First-principles data

At the DFT-r2SCAN level, Ti impurity in AuAl2 (purple plague) in Fm-3m (chemical potentials bounded by the elemental phases or spontaneous vacancy formation, competing compounds not considered) (remark: this method missed its lab check) shows an equilibrium E_a for Al-vacancy-assisted diffusion from the ground-state site, Au-rich of 2.32 eV and an equilibrium activation energy for diffusion by the Al vacancy mechanism, relative to its most stable site (Al-rich limit) of 3.05 eV. According to DFT-r2SCAN, Re impurity in Al3 Ni2 in P-3m1 (chemical potentials bounded by the elemental phases or spontaneous vacancy formation, competing compounds not considered) (remark: this method missed its lab check; this route is in doubt) has an equilibrium E_a for Al-vacancy-assisted diffusion from the ground-state site, Ni-rich of 3.26 eV and an equilibrium activation energy for diffusion by the Al vacancy mechanism, relative to its most stable site (Al-rich limit) of 6.16 eV.